DFT results

## a-InZnO (In:Zn = 1:5), Zn atom (neighbours O at 1.94, 1.96 and 1.97 Å; H at 1.63 Å; nearest metal Zn at 2.73 Å; 1.63 Å from the defect) at interstitial H (charge -1; as H on metal; nearest metals Zn at 1.6 Å, Zn at 1.6 Å, Zn at 2.6 Å, Zn at 2.7 Å and Zn at 2.9 Å)
r2SCAN ΔSCF results
remark: not checked against measurements; a learned potential made the glass; the structure isn't a minimum in HSE06; usually not the lowest form at this charge; includes a lasting rearrangement of the glass; without the cell's charged background, about 0.2 eV higher per unit of positive charge
Zn 2p BE shift vs. mean Zn BE of the defect-free film: -0.03 eV